Relaxed structures from a DFT study of Pt on Ga's site in GaP (F-43m)

They can include metastable forms and reference structures, such as a clean host or a free molecule. Learned potentials proposed many of the starting structures, and made any amorphous part.

A periodic cell (Ga107P108Pt, charge +1, net moment 2 μB), relaxed in HSE06:
216
Lattice="0 0 16.3558 0 16.3559 0 -16.3559 0 0" pbc="T T T"
Ga -5.45 0.002 -0.001
Ga -8.179 2.723 0.001
Ga -2.719 2.739 0.005
Ga -5.453 5.451 0.001
Ga -0.004 5.464 0.003
Ga -13.627 8.177 0.002
Ga -2.729 8.178 0
Ga -16.353 10.891 0
Ga -10.903 10.904 0.003
Ga -13.635 13.616 0.012
Ga -8.178 13.632 0.001
Ga -10.908 16.351 0.005
P -1.269 15.021 1.339
P -15.058 1.345 1.402
P -9.544 1.361 1.362
P -4.078 1.366 1.354
P -12.289 4.071 1.369
P -6.814 4.085 1.361
P -1.366 4.101 1.366
P -14.992 6.818 1.364
P -9.544 6.807 1.362
P -4.093 6.818 1.362
P -12.262 9.537 1.363
P -1.363 9.537 1.363
P -6.809 9.551 1.361
P -14.987 12.248 1.366
P -9.543 12.271 1.362
P -4.061 12.291 1.359
P -12.281 14.994 1.362
P -6.812 14.996 1.36
Ga -8.178 0 2.724
Ga -2.693 0.034 2.711
Ga -10.906 2.721 2.726
Ga -5.449 2.728 2.726
Ga -8.177 5.449 2.725
Ga -13.631 5.458 2.729
Ga -2.735 5.462 2.731
Ga -10.898 8.176 2.727
Ga -5.454 8.182 2.724
Ga 0 8.178 2.729
Ga -13.619 10.891 2.734
Ga -8.176 10.91 2.724
Ga -2.72 10.905 2.722
Ga -16.315 13.614 2.742
Ga -10.908 13.629 2.726
Ga -5.444 13.639 2.717
Ga -13.636 16.343 2.74
Ga -0.026 2.764 2.76
P -12.271 1.365 4.09
P -6.813 1.363 4.083
P -1.359 1.372 4.107
P -14.986 4.102 4.103
P -9.543 4.087 4.086
P -4.09 4.091 4.09
P -12.263 6.815 4.089
P -6.816 6.817 4.087
P -1.364 6.818 4.09
P -14.991 9.537 4.091
P -9.536 9.543 4.087
P -4.088 9.547 4.085
P -12.264 12.265 4.091
P -6.807 12.274 4.082
P -1.362 12.271 4.085
P -14.987 14.989 4.109
P -9.543 14.994 4.085
P -4.062 14.997 4.066
Ga -5.441 0.007 5.44
Ga -5.452 10.907 5.449
Ga -8.176 13.632 5.446
Ga -16.353 0 5.465
Ga -13.629 2.726 5.459
Ga -8.178 2.725 5.45
Ga -2.736 2.735 5.464
Ga -10.902 5.451 5.453
Ga -5.455 5.455 5.452
Ga -0.007 5.46 5.461
Ga -13.627 8.176 5.455
Ga -8.177 8.179 5.452
Ga -2.728 8.183 5.451
Ga -16.348 10.904 5.452
Ga -10.898 10.903 5.453
Ga -13.619 13.621 5.465
Ga -2.72 13.634 5.451
Ga -10.903 16.352 5.452
P -14.991 1.364 6.82
P -9.541 1.362 6.813
P -4.092 1.364 6.817
P -12.265 4.089 6.818
P -6.818 4.09 6.814
P -1.364 4.092 6.819
P -14.991 6.816 6.818
P -9.54 6.815 6.814
P -4.09 6.818 6.813
P -12.264 9.541 6.815
P -6.814 9.544 6.812
P -1.363 9.545 6.811
P -14.991 12.265 6.819
P -9.536 12.269 6.813
P -4.088 12.271 6.809
P -12.262 14.993 6.819
P -6.809 14.995 6.805
P -1.363 14.993 6.819
Ga -13.627 -0.001 8.179
Ga -8.177 0.002 8.177
Ga -2.729 0 8.178
Ga -10.901 2.725 8.179
Ga -5.459 2.727 8.179
Ga -0.001 2.728 8.179
Ga -13.629 5.451 8.18
Ga -8.179 5.453 8.178
Ga -2.73 5.456 8.179
Ga -10.903 8.177 8.179
Ga -5.454 8.179 8.177
Ga -0.003 8.179 8.177
Ga -13.627 10.901 8.18
Ga -8.177 10.904 8.177
Ga -2.728 10.905 8.173
Ga -10.898 13.629 8.179
Ga -5.454 13.632 8.174
Ga 0.001 13.627 8.178
P -12.267 1.361 9.543
P -6.818 1.363 9.545
P -1.366 1.364 9.538
P -14.995 4.088 9.542
P -9.541 4.088 9.543
P -4.094 4.091 9.539
P -12.266 6.813 9.542
P -6.816 6.816 9.54
P -1.365 6.816 9.54
P -14.991 9.537 9.54
P -9.54 9.541 9.541
P -4.09 9.543 9.538
P -12.263 12.266 9.541
P -6.816 12.269 9.539
P -1.364 12.266 9.538
P -14.992 14.991 9.538
P -9.544 14.993 9.548
P -4.093 14.994 9.538
Ga -10.913 0.002 10.914
Ga -5.453 -0.001 10.905
Ga -13.628 2.728 10.9
Ga -8.183 2.724 10.908
Ga -2.73 2.728 10.898
Ga -10.904 5.451 10.905
Ga -5.457 5.452 10.904
Ga 0.001 5.455 10.901
Ga -13.629 8.175 10.905
Ga -8.179 8.177 10.903
Ga -2.73 8.177 10.901
Ga -10.902 10.903 10.905
Ga -5.455 10.904 10.901
Ga -0.007 10.895 10.895
Ga -13.631 13.627 10.897
Ga -8.176 13.631 10.907
Ga -2.735 13.625 10.894
Ga -0.004 16.353 10.891
P -15.003 1.362 12.261
P -9.548 1.36 12.275
P -4.087 1.368 12.267
P -12.271 4.086 12.27
P -6.818 4.087 12.269
P -1.373 4.094 12.262
P -14.995 6.814 12.268
P -9.541 6.813 12.268
P -4.094 6.817 12.265
P -12.265 9.538 12.267
P -6.818 9.542 12.266
P -1.364 9.537 12.264
P -14.985 12.253 12.254
P -9.542 12.269 12.269
P -4.09 12.267 12.265
P -12.288 14.987 12.284
P -6.814 14.995 12.271
P -1.365 14.99 12.254
Ga -13.661 0.011 13.639
Ga -8.179 -0.001 13.633
Ga -16.345 2.744 13.611
Ga -10.915 2.722 13.634
Ga -5.453 2.726 13.63
Ga -8.183 5.448 13.632
Ga -13.628 5.455 13.628
Ga -2.73 5.458 13.629
Ga -10.901 8.176 13.631
Ga -5.459 8.177 13.629
Ga -0.001 8.177 13.628
Ga -13.629 10.897 13.63
Ga -8.177 10.906 13.631
Ga -2.735 10.893 13.621
Ga -10.905 13.629 13.635
Ga -5.449 13.631 13.628
Ga -0.025 13.597 13.591
Ga -2.719 16.351 13.617
P -12.287 1.351 15.004
P -6.814 1.363 14.993
P -1.34 1.356 15
P -15.004 4.094 14.994
P -9.548 4.081 14.996
P -4.087 4.089 14.989
P -12.267 6.813 14.995
P -6.818 6.811 14.993
P -1.366 6.818 14.992
P -14.991 9.536 14.992
P -9.541 9.543 14.994
P -4.092 9.539 14.992
P -12.27 12.265 14.991
P -6.812 12.273 14.993
P -1.358 12.25 14.984
P -15.055 14.955 15.009
P -9.544 14.994 14.995
P -4.078 15.002 14.99
Pt -16.328 0.013 16.341
Ga -13.663 2.714 16.344
Ga -5.44 10.917 16.349
Ga -2.692 13.647 16.322
Ga -10.914 5.441 16.353
Ga -8.177 8.178 16.354

A periodic cell (Ga107P108Pt, net moment 1 μB), relaxed in HSE06:
216
Lattice="0 0 16.3558 0 16.3559 0 -16.3559 0 0" pbc="T T T"
Ga -5.417 0.001 -0.001
Ga -8.175 2.716 -0.001
Ga -10.918 5.432 -0.001
Ga -13.623 8.177 0
Ga -8.182 8.179 -0.001
Ga -2.73 8.178 0
Ga -16.352 10.892 0.006
Ga -10.915 10.92 0.001
Ga -5.44 10.917 0.003
Ga -8.175 13.64 0.001
Ga -2.652 13.644 0.021
Ga -13.7 13.651 0.005
Ga -10.93 16.354 0.002
P -15.123 1.32 1.339
P -4.024 1.349 1.345
P -9.55 1.357 1.357
P -12.303 4.061 1.352
P -6.8 4.072 1.358
P -1.359 4.105 1.362
P -14.989 6.818 1.362
P -9.541 6.798 1.359
P -4.095 6.815 1.361
P -12.254 9.533 1.363
P -6.815 9.549 1.361
P -1.365 9.534 1.366
P -14.988 12.236 1.384
P -9.545 12.279 1.362
P -4.062 12.281 1.367
P -1.203 14.911 1.444
P -12.306 14.997 1.359
P -6.799 14.999 1.357
Ga -8.175 -0.001 2.716
Ga -10.921 2.715 2.716
Ga -5.416 2.707 2.706
Ga -0.019 2.742 2.741
Ga -13.63 5.45 2.723
Ga -8.172 5.435 2.718
Ga -2.73 5.457 2.724
Ga -16.353 8.176 2.729
Ga -10.893 8.169 2.724
Ga -5.461 8.175 2.723
Ga -13.613 10.885 2.733
Ga -8.181 10.911 2.723
Ga -2.727 10.892 2.733
Ga -10.922 13.638 2.718
Ga -5.441 13.633 2.723
Ga -2.651 16.335 2.711
Ga -13.7 16.351 2.706
Ga -16.327 13.528 2.828
P -12.297 1.352 4.068
P -6.8 1.359 4.072
P -1.356 1.365 4.107
P -14.989 4.093 4.093
P -9.547 4.076 4.076
P -4.084 4.086 4.085
P -12.261 6.809 4.085
P -6.82 6.808 4.084
P -1.364 6.815 4.089
P -14.987 9.531 4.096
P -9.536 9.54 4.087
P -4.098 9.534 4.09
P -1.376 12.21 4.146
P -12.262 12.263 4.092
P -6.812 12.272 4.084
P -14.988 14.972 4.12
P -9.545 14.994 4.077
P -4.062 14.989 4.075
Ga -10.915 -0.001 5.436
Ga -13.629 2.722 5.45
Ga -8.173 2.718 5.436
Ga -10.898 5.446 5.446
Ga -5.454 5.447 5.446
Ga -8.181 13.633 5.445
Ga -5.44 16.353 5.438
Ga -2.73 2.725 5.458
Ga -0.003 5.454 5.454
Ga -13.622 8.171 5.452
Ga -8.177 8.175 5.45
Ga -2.729 8.175 5.452
Ga -16.346 10.873 5.483
Ga -10.898 10.903 5.453
Ga -5.456 10.905 5.451
Ga -13.613 13.623 5.471
Ga -2.727 13.623 5.464
Ga -16.352 16.35 5.464
P -14.988 1.362 6.819
P -9.541 1.359 6.799
P -4.094 1.362 6.815
P -12.262 4.085 6.81
P -6.821 4.085 6.806
P -1.364 4.09 6.815
P -14.989 6.814 6.815
P -9.541 6.813 6.812
P -4.095 6.813 6.811
P -12.263 9.54 6.816
P -6.817 9.541 6.815
P -1.369 9.528 6.828
P -14.987 12.26 6.824
P -9.536 12.269 6.816
P -4.098 12.266 6.822
P -12.254 14.993 6.823
P -6.815 14.995 6.807
P -1.365 14.99 6.822
Ga -13.623 0 8.178
Ga -8.182 0.001 8.177
Ga -2.73 0 8.178
Ga -16.354 2.728 8.176
Ga -10.894 2.724 8.17
Ga -5.462 2.725 8.174
Ga -13.623 5.451 8.172
Ga -8.178 5.451 8.175
Ga -2.73 5.454 8.173
Ga -16.353 8.179 8.177
Ga -10.901 8.178 8.178
Ga -5.453 8.178 8.177
Ga -13.622 10.904 8.185
Ga -8.177 10.906 8.181
Ga -2.729 10.904 8.181
Ga -16.353 13.627 8.18
Ga -10.893 13.632 8.187
Ga -5.461 13.632 8.18
P -12.257 1.363 9.536
P -6.819 1.362 9.545
P -1.366 1.367 9.534
P -14.989 4.095 9.533
P -9.539 4.088 9.54
P -4.1 4.092 9.531
P -12.264 6.815 9.541
P -6.818 6.817 9.539
P -1.37 6.831 9.525
P -14.989 9.541 9.542
P -9.541 9.544 9.543
P -4.095 9.545 9.543
P -12.261 12.271 9.547
P -6.82 12.272 9.548
P -1.364 12.267 9.541
P -14.989 14.994 9.537
P -4.095 14.995 9.54
P -9.541 14.997 9.558
Ga -10.918 0.001 10.924
Ga -5.447 0.005 10.911
Ga 0.002 0.005 10.892
Ga -13.618 2.731 10.89
Ga -8.183 2.723 10.91
Ga -2.731 2.735 10.889
Ga -16.349 5.486 10.87
Ga -10.9 5.452 10.903
Ga -5.458 5.453 10.903
Ga -13.623 8.184 10.905
Ga -8.178 8.181 10.905
Ga -2.73 8.182 10.902
Ga -10.898 10.91 10.91
Ga -5.454 10.91 10.909
Ga -0.003 10.902 10.902
Ga -13.63 13.633 10.906
Ga -8.172 13.638 10.921
Ga -2.73 13.632 10.899
P -14.997 1.382 12.243
P -1.38 4.151 12.205
P -9.547 1.361 12.28
P -4.074 1.37 12.269
P -12.265 4.091 12.265
P -6.816 4.086 12.269
P -14.989 6.822 12.261
P -9.539 6.816 12.268
P -4.1 6.825 12.264
P -12.262 9.546 12.271
P -6.821 9.549 12.27
P -1.364 9.54 12.266
P -14.989 12.263 12.263
P -9.547 12.28 12.279
P -4.084 12.271 12.27
P -12.303 15.004 12.295
P -6.8 14.998 12.284
P -1.359 14.993 12.251
Ga -16.343 2.829 13.527
Ga -8.175 0.001 13.64
Ga -2.666 0.031 13.631
Ga -10.925 2.716 13.64
Ga -5.444 2.726 13.629
Ga -8.183 5.446 13.633
Ga -13.618 5.466 13.625
Ga -2.731 5.467 13.621
Ga -16.354 8.18 13.628
Ga -10.894 8.186 13.632
Ga -5.462 8.182 13.631
Ga -13.629 10.906 13.634
Ga -8.173 10.92 13.637
Ga -2.73 10.898 13.631
Ga -10.922 13.64 13.641
Ga -5.416 13.65 13.649
Ga -0.02 13.615 13.614
Ga -13.71 0.005 13.661
P -1.245 1.456 14.9
P -12.307 1.356 15
P -6.8 1.358 14.998
P -14.997 4.113 14.973
P -9.547 4.076 14.995
P -4.074 4.087 14.986
P -12.257 6.82 14.993
P -6.819 6.811 14.994
P -1.366 6.822 14.989
P -14.988 9.537 14.993
P -4.094 9.541 14.994
P -9.541 9.556 14.997
P -1.356 12.249 14.991
P -12.297 12.289 15.004
P -6.8 12.284 14.997
P -15.124 15.017 15.036
P -9.55 14.999 14.999
P -4.024 15.011 15.007
Pt -0.167 0.009 16.347
Ga -2.666 2.725 16.325
Ga -13.71 2.695 16.351
Ga -5.447 5.444 16.35
Ga -16.354 5.464 16.351

A periodic cell (Ga107P108Pt, charge -2, net moment 1 μB), relaxed in HSE06:
216
Lattice="0 0 16.3558 0 16.3559 0 -16.3559 0 0" pbc="T T T"
Ga -8.18 2.721 0.002
Ga -10.91 5.445 0.01
Ga -0.004 5.432 0.005
Ga -13.633 8.176 0.002
Ga -8.176 8.181 0.001
Ga -2.724 8.177 0
Ga -5.44 10.917 0.003
Ga -8.179 13.634 0
Ga -2.663 13.686 0.02
Ga -10.929 16.351 0.005
Ga -13.684 2.679 0.061
P -1.262 15.073 1.283
P -15.033 1.336 1.412
P -9.548 1.361 1.363
P -4.071 1.368 1.356
P -12.271 4.086 1.367
P -6.815 4.088 1.364
P -1.362 4.071 1.364
P -14.994 6.81 1.364
P -9.538 6.817 1.364
P -4.09 6.814 1.364
P -12.266 9.54 1.363
P -6.811 9.547 1.361
P -1.361 9.544 1.361
P -14.988 12.275 1.359
P -9.544 12.269 1.363
P -4.07 12.285 1.35
P -12.293 14.995 1.361
P -6.81 14.996 1.36
Ga -13.642 0.046 2.724
Ga -8.179 0 2.722
Ga -16.312 2.729 2.732
Ga -10.909 2.728 2.733
Ga -5.438 2.715 2.715
Ga -13.627 5.45 2.733
Ga -2.714 5.438 2.713
Ga -8.175 5.451 2.726
Ga -10.903 8.18 2.726
Ga -5.447 8.182 2.723
Ga 0 8.178 2.723
Ga -13.639 10.913 2.717
Ga -8.175 10.912 2.722
Ga -2.721 10.918 2.721
Ga -10.922 13.644 2.712
Ga -5.436 13.636 2.72
Ga -0.019 13.676 2.68
Ga -2.663 16.336 2.67
P -12.246 1.366 4.114
P -6.813 1.364 4.086
P -1.357 1.371 4.081
P -14.988 4.117 4.119
P -9.537 4.092 4.092
P -4.087 4.087 4.087
P -12.262 6.82 4.093
P -6.812 6.818 4.087
P -1.364 6.814 4.089
P -14.992 9.542 4.089
P -9.537 9.545 4.087
P -4.086 9.547 4.084
P -12.269 12.269 4.087
P -6.808 12.273 4.083
P -1.353 12.278 4.078
P -14.988 14.997 4.081
P -9.544 14.993 4.087
P -4.07 15.005 4.071
Ga -16.353 0.002 5.436
Ga -2.718 2.717 5.444
Ga -5.448 5.45 5.447
Ga -8.177 8.18 5.45
Ga -2.724 8.182 5.446
Ga -10.905 10.909 5.446
Ga -5.448 10.909 5.447
Ga -0.004 10.913 5.443
Ga -13.639 13.639 5.443
Ga -8.175 13.633 5.444
Ga -2.721 13.635 5.438
Ga -5.44 16.353 5.439
Ga -10.895 0.006 5.461
Ga -13.625 2.731 5.454
Ga -8.176 2.724 5.451
Ga -16.353 5.464 5.465
Ga -10.904 5.451 5.454
Ga -13.631 8.18 5.452
P -14.992 1.364 6.815
P -9.535 1.365 6.824
P -4.09 1.364 6.815
P -12.264 4.091 6.825
P -6.815 4.091 6.814
P -1.364 4.09 6.817
P -14.99 6.822 6.826
P -9.539 6.816 6.816
P -4.089 6.818 6.811
P -12.264 9.542 6.814
P -6.813 9.544 6.812
P -1.362 9.545 6.811
P -14.992 12.267 6.814
P -9.537 12.269 6.811
P -4.086 12.271 6.809
P -12.266 14.993 6.816
P -6.811 14.995 6.809
P -1.361 14.995 6.812
Ga -13.633 -0.002 8.18
Ga -8.176 -0.001 8.175
Ga -2.724 0 8.179
Ga -10.908 2.722 8.187
Ga -5.454 2.725 8.177
Ga -0.002 2.722 8.181
Ga -13.633 5.447 8.187
Ga -8.18 5.45 8.18
Ga -2.727 5.452 8.176
Ga -10.906 8.176 8.179
Ga -5.451 8.179 8.176
Ga -0.003 8.181 8.175
Ga -13.631 10.904 8.176
Ga -8.177 10.906 8.176
Ga -2.724 10.91 8.174
Ga -10.903 13.63 8.176
Ga -5.447 13.633 8.174
Ga 0 13.633 8.178
P -12.272 1.361 9.55
P -6.826 1.365 9.536
P -1.364 1.362 9.546
P -14.995 4.084 9.55
P -9.544 4.089 9.545
P -4.093 4.092 9.537
P -12.267 6.811 9.545
P -6.816 6.816 9.54
P -1.365 6.819 9.537
P -14.99 9.53 9.534
P -9.539 9.54 9.539
P -4.089 9.544 9.538
P -12.262 12.263 9.536
P -6.812 12.268 9.538
P -1.364 12.267 9.542
P -14.994 14.992 9.545
P -9.538 14.992 9.539
P -4.09 14.992 9.542
Ga -5.463 0.005 10.895
Ga -13.65 2.705 10.93
Ga -8.187 2.722 10.911
Ga -2.733 2.728 10.908
Ga -10.913 5.443 10.913
Ga -5.455 5.45 10.906
Ga -0.011 5.45 10.905
Ga -13.633 8.169 10.909
Ga -8.18 8.176 10.906
Ga -2.727 8.179 10.904
Ga -16.353 10.891 10.892
Ga -10.904 10.901 10.905
Ga -5.448 10.909 10.906
Ga -13.627 13.623 10.906
Ga -8.175 13.63 10.905
Ga -2.714 13.642 10.917
Ga -10.91 16.346 10.91
Ga -0.004 16.351 10.924
P -4.114 1.365 12.245
P -14.988 12.237 12.239
P -15.007 1.351 12.296
P -9.551 1.36 12.275
P -12.276 4.08 12.276
P -6.824 4.09 12.266
P -1.368 4.094 12.262
P -14.995 6.806 12.272
P -9.544 6.811 12.267
P -4.093 6.819 12.264
P -12.264 9.531 12.265
P -6.815 9.542 12.265
P -1.364 9.539 12.266
P -9.537 12.264 12.264
P -4.087 12.269 12.269
P -12.271 14.989 12.27
P -6.815 14.992 12.268
P -1.362 14.992 12.285
Ga -2.717 0.048 13.635
Ga -5.451 2.729 13.626
Ga -8.187 5.445 13.634
Ga -2.733 5.448 13.628
Ga -10.908 8.169 13.634
Ga -5.454 8.179 13.631
Ga -0.002 8.175 13.634
Ga -13.625 10.902 13.625
Ga -8.176 10.905 13.632
Ga -2.718 10.912 13.639
Ga -16.312 13.624 13.627
Ga -10.909 13.623 13.628
Ga -5.438 13.641 13.641
Ga -8.18 16.354 13.635
Ga -10.934 2.703 13.652
Ga -0.06 2.69 13.666
Ga -13.65 5.426 13.651
Ga -13.684 16.295 13.677
P -12.305 1.348 15.007
P -1.396 1.344 15.011
P -6.813 1.362 14.994
P -15.007 4.059 15.005
P -9.551 4.081 14.996
P -4.114 4.111 14.991
P -12.272 6.806 14.995
P -6.826 6.82 14.991
P -1.364 6.81 14.994
P -14.993 9.541 14.992
P -9.535 9.532 14.991
P -4.089 9.541 14.992
P -12.246 12.242 14.99
P -6.813 12.269 14.992
P -1.357 12.275 14.985
P -15.034 14.944 15.02
P -9.548 14.993 14.995
P -4.072 15 14.988
Pt -16.294 0.063 16.293
Ga -2.717 2.72 16.307
Ga -13.642 13.632 16.31
Ga -5.431 0.002 16.354
Ga -5.463 5.461 16.35
Ga -16.354 10.92 16.354
Ga -10.895 10.895 16.35

A periodic cell (Ga107P108Pt, charge -3), relaxed in HSE06:
216
Lattice="0 0 16.3558 0 16.3559 0 -16.3559 0 0" pbc="T T T"
Ga -10.932 0.001 -0.001
Ga -5.424 -0.001 0.001
Pt 0 -0.001 0.001
Ga -8.178 2.721 0
Ga 0 5.424 0.001
Ga -10.901 5.456 0.008
Ga -13.636 8.179 0
Ga -2.721 8.177 0
Ga -5.456 10.9 0.008
Ga -0.001 10.932 -0.001
Ga -8.179 13.635 0
Ga -13.664 2.691 0.064
Ga -2.692 13.664 0.064
P -15.028 1.332 1.328
P -1.333 15.028 1.328
P -9.547 1.363 1.362
P -4.062 1.357 1.359
P -12.252 4.106 1.365
P -6.811 4.087 1.363
P -1.357 4.062 1.359
P -14.994 6.811 1.362
P -9.535 6.822 1.365
P -4.087 6.811 1.363
P -12.27 9.547 1.362
P -6.823 9.534 1.365
P -1.364 9.547 1.362
P -15.001 12.297 1.356
P -9.547 12.27 1.362
P -4.106 12.252 1.365
P -12.297 15 1.356
P -6.811 14.994 1.362
Ga -8.179 0 2.721
Ga -13.669 0.065 2.687
Ga -16.292 2.691 2.692
Ga -10.911 2.731 2.73
Ga -5.43 2.707 2.707
Ga -13.626 5.447 2.73
Ga -8.175 5.448 2.723
Ga -2.707 5.429 2.707
Ga -10.909 8.183 2.722
Ga -5.449 8.175 2.723
Ga -0.001 8.179 2.721
Ga -13.651 10.928 2.705
Ga -8.183 10.909 2.722
Ga -2.731 10.911 2.73
Ga -5.448 13.626 2.73
Ga -10.929 13.651 2.705
Ga -0.065 13.669 2.687
Ga -2.692 16.292 2.692
P -12.255 1.365 4.102
P -6.812 1.363 4.087
P -1.359 1.358 4.061
P -14.992 4.106 4.104
P -9.536 4.092 4.091
P -4.084 4.084 4.084
P -12.265 6.821 4.091
P -6.814 6.813 4.089
P -1.363 6.812 4.087
P -14.995 9.547 4.086
P -9.544 9.543 4.089
P -4.092 9.536 4.091
P -12.274 12.274 4.082
P -6.822 12.265 4.091
P -1.366 12.254 4.102
P -15.001 15 4.059
P -9.547 14.994 4.086
P -4.106 14.991 4.104
Ga -0.001 0.001 5.424
Ga -13.626 2.731 5.445
Ga -8.175 2.724 5.448
Ga -2.707 2.707 5.43
Ga -5.445 5.445 5.445
Ga -13.634 8.183 5.447
Ga -8.179 8.178 5.449
Ga -2.724 8.175 5.448
Ga -10.913 10.913 5.443
Ga -8.183 13.634 5.447
Ga -2.731 13.626 5.445
Ga -13.651 13.651 5.428
Ga -10.903 0.012 5.454
Ga -16.348 5.456 5.456
Ga -10.905 5.452 5.451
Ga -5.452 10.905 5.451
Ga -0.012 10.902 5.454
Ga -5.456 16.348 5.456
P -14.994 1.363 6.809
P -9.536 1.365 6.821
P -4.087 1.363 6.812
P -12.265 4.092 6.82
P -6.813 4.089 6.814
P -1.363 4.087 6.812
P -14.992 6.822 6.822
P -9.541 6.816 6.816
P -4.089 6.813 6.814
P -12.268 9.543 6.812
P -6.816 9.54 6.816
P -1.366 9.535 6.821
P -14.995 12.27 6.809
P -9.544 12.267 6.812
P -4.092 12.264 6.82
P -12.27 14.994 6.809
P -6.823 14.991 6.822
P -1.364 14.994 6.809
Ga -13.636 0.001 8.177
Ga -8.178 0.002 8.178
Ga -2.721 0 8.179
Ga -10.908 2.724 8.181
Ga -5.448 2.723 8.176
Ga 0 2.721 8.179
Ga -13.633 5.448 8.181
Ga -8.178 5.449 8.178
Ga -2.724 5.448 8.176
Ga -10.907 8.178 8.178
Ga -5.45 8.178 8.178
Ga -0.003 8.178 8.178
Ga -13.634 10.909 8.173
Ga -8.179 10.907 8.178
Ga -2.724 10.908 8.181
Ga -10.909 13.634 8.173
Ga -5.449 13.633 8.181
Ga -0.001 13.635 8.177
P -12.27 1.363 9.544
P -6.821 1.365 9.536
P -1.362 1.362 9.547
P -14.993 4.087 9.545
P -9.543 4.089 9.543
P -4.09 4.09 9.538
P -12.267 6.813 9.543
P -6.815 6.815 9.541
P -1.365 6.82 9.536
P -14.992 9.534 9.534
P -9.541 9.54 9.54
P -4.089 9.542 9.543
P -12.265 12.265 9.535
P -6.814 12.267 9.543
P -1.363 12.269 9.544
P -14.994 14.994 9.545
P -9.535 14.991 9.534
P -4.087 14.993 9.545
Ga -5.454 0.01 10.902
Ga 0 -0.001 10.932
Ga -13.65 2.707 10.926
Ga -8.18 2.723 10.908
Ga -2.729 2.728 10.914
Ga -10.911 5.445 10.911
Ga -5.45 5.45 10.906
Ga -0.01 5.454 10.902
Ga -13.633 8.175 10.907
Ga -8.178 8.178 10.907
Ga -2.724 8.18 10.908
Ga -16.348 10.9 10.9
Ga -10.905 10.905 10.904
Ga -5.445 10.911 10.911
Ga -13.626 13.626 10.909
Ga -8.175 13.633 10.907
Ga -2.707 13.649 10.926
Ga -10.901 16.348 10.9
P -14.998 1.357 12.294
P -9.545 1.363 12.269
P -4.101 1.361 12.255
P -12.272 4.084 12.272
P -6.818 4.09 12.266
P -1.361 4.101 12.255
P -14.993 6.811 12.269
P -9.543 6.813 12.267
P -4.09 6.818 12.266
P -12.265 9.536 12.264
P -6.813 9.542 12.267
P -1.363 9.544 12.269
P -14.992 12.252 12.25
P -9.536 12.265 12.264
P -4.084 12.272 12.272
P -12.252 14.991 12.25
P -6.811 14.993 12.269
P -1.357 14.997 12.294
Ga -8.178 0 13.635
Ga -10.926 2.707 13.649
Ga -5.443 2.728 13.628
Ga -13.65 5.429 13.649
Ga -8.18 5.447 13.633
Ga -2.729 5.442 13.628
Ga -10.908 8.175 13.632
Ga -5.448 8.18 13.633
Ga 0 8.177 13.635
Ga -13.626 10.911 13.625
Ga -8.175 10.908 13.632
Ga -2.707 10.926 13.649
Ga -10.911 13.626 13.625
Ga -5.43 13.649 13.649
Ga -2.687 0.062 13.669
Ga -0.062 2.687 13.669
Ga -16.292 13.664 13.665
Ga -13.664 16.292 13.665
P -1.325 1.325 15.031
P -12.295 1.358 14.998
P -6.809 1.362 14.994
P -14.998 4.062 14.999
P -9.545 4.087 14.993
P -4.101 4.101 14.995
P -12.27 6.812 14.993
P -6.821 6.82 14.991
P -1.362 6.809 14.994
P -14.994 9.547 14.993
P -9.536 9.535 14.99
P -4.087 9.544 14.993
P -12.255 12.254 14.991
P -6.812 12.269 14.993
P -1.359 12.295 14.998
P -15.028 15.028 15.024
P -9.547 14.994 14.993
P -4.062 14.997 14.999
Ga -2.687 2.687 16.294
Ga -5.454 5.454 16.346
Ga -10.903 10.902 16.344
Ga -13.669 13.669 16.291
Ga -8.178 8.178 16.353
